DFT results

Crystal, Space group, System, experimental value, Theory, Remark, Result
rutile WO₂, -, -, "WO2 (monoclinic, P21/c): density = 10.82 g/cm³ (X-ray density)", r2SCAN, -, cell length a 4.981 angstrom; unit-cell parameter c 2.682 angstrom; crystallographic density D_x 10.77 g cm⁻³; ⟨d_NN⟩ 1.969 angstrom
tetragonal Ir₂Cu, I4/mcm, (001) plane strained biaxially by -1%, -, PBE, -, density of electronic states g(E) within roughly 0.2 eV on either side of the Fermi level 1.463 states/eV per atom
tetragonal Fe₂Co₅, I4/mmm, (001) plane strained biaxially by -0.5%, -, LDA, doubtful, volume 9.7 Å3/atom
TaNbO5, P21/m, "-4.5% biaxial strain in the (001) plane, other dimensions held", -, PBE, doubtful, directional harmonic mean hole mass ⟨1/m_h*⟩⁻¹ 1.770 mₑ
orthorhombic RuCoIrNiSi₈, Pmm2, -, -, r2SCAN, -, density of electronic states g(E) within roughly 0.4 eV on either side of the Fermi level 0.324 states/eV per atom
simple cubic Sn, -, at 8 gigapascals, -, PBEsol, -, density of electronic states g(E) within roughly 0.2 eV on either side of the Fermi level 0.495 states/eV per atom; Fermi-surface average of v_F 13.97 10⁵ m/s
ZrS₂, -, "two-dimensional (2D) nanosheet, uniaxial ε = -1.5% along the shortest lattice translation", -, LDA, -, "strain-induced change in total energy 2.210 meV per atom; in-plane uniaxial stress (+ tensile, − compressive) -1.288 N/m"
Mo3WSe8, Imm2, +3.6% biaxial strain in the (010) plane, -, GFN1-xTB (tight binding), -, volume 21.0 Å3/atom
α-CoSO₄, -, -, -, PBE, -, calculated VBM–CBM gap 0.30 eV
orthorhombic TiMo₂PtTe₈, Pmm2, -, -, r2SCAN, doubtful: it includes the strain energy of another functional's geometry, formation enthalpy -0.38 eV per atom
Ga4Te2SeS, P3m1, +2.4% biaxial strain in the (0001) plane, -, LDA, -, strain-induced change in total energy 8.799 meV per atom; ⟨σ_∥⟩ (tension positive) 2.220 GPa
orthorhombic Li₂SiO₃, Cmc2₁, -, -, GW (G₀W₀@PBE), -, "calculated direct gap E_g,dir 8.612 eV"
orthorhombic CeLaZn₄, Imm2, -, -, MACE-MPA-0 (machine-learned potential), -, volume 21.9 Å3/atom
ZrSiO4, Cmmm, on the lattice of GeSiO4, "unstrained ZrSiO4 (tetragonal, I41/amd): static permittivity = 12", PBE, -, static dielectric constant ε_0 19.8
fluorite-type PtAl₂, Fm3̄m, -, -, PBE, without LO-TO splitting, highest Γ-point phonon frequency 283 cm⁻¹
tetragonal MgSn₇O₈, I4mm, shear strain of +5.4% between the [100] and [001] directions, -, MACE-MPA-0+D3(BJ) (machine-learned potential), -, strain-induced change in total energy 2.848 meV per atom; shearing stress 0.807 GPa